Simulation summary

When La2InSbN2 [R3m] (elements: In and Sb) is calculated with HSE, the lowest In–Sb antisite pair formation energy is 1.96 eV.